| Compound | System | Functional | Remark | Segregation energy from the same sort of site in bulk RuAl (negative if bound) at the most stable site [eV] |
|---|---|---|---|---|
| Co substituting for Al at the Σ5 (210)[001] symmetric tilt grain boundary in CsCl-type RuAl | 0.84 solute atoms per nm² | r²SCAN | not checked against measurements | -0.08 |